compound, symmetry, system, functional, remark, isotropic hf interaction constant a of ⁶⁹Ga [MHz], anisotropic part (A∥ − a_iso)/2 of the ⁶⁹Ga hyperfine interaction [MHz]
wurtzite GaN, P63mc, "Ca on Ga's site next to In on Ga's site, charge +1, spin 1, about Cs symmetry, nucleus: Ga with 4 N at 1.92 to 1.96 Å, 1.96 Å from the atom with the most spin, mean of 2 alike", DD-PBE0 on HSE06 geometries, the isotropic part lacks core polarization, -46.6, 1.05
β-Ga2O3, C2/m, "F on O's site next to Fe on Ga's site, charge 0, spin 2, on the O site with 3 Ga at a mean 1.91 Å and the Ga site with 6 O at a mean 2.00 Å, about C1 symmetry, nucleus: Ga with 4 O at 1.82 to 1.87 Å, 3.3 Å from the atom with the most spin", hybrid DFT (HSE06), the isotropic part lacks core polarization, 7.59, 0.61
GaP (gallium monophosphide), -, "nitrogen-vacancy pair (NP–VGa), charge -2, spin 1/2, about C1 symmetry, nucleus: Ga with 4 P at 2.37 to 2.41 Å, 5.58 Å from the atom with the most spin", PBEsol on HSE06 geometries, the isotropic part lacks core polarization, 43.9, 7.80
GaAs (gallium monoarsenide), -, "tungsten interstitial (W_i), charge +3, spin 3/2, about Td symmetry, nucleus: Ga with 4 As at 2.37 to 2.53 Å and 1 W at 2.69 Å, 2.69 Å from the atom with the most spin, mean of 4 alike", r²SCAN on HSE06 geometries, the isotropic part lacks core polarization; in a test radical the isotropic part was over 25% off the all-electron value, -40.0, -0.42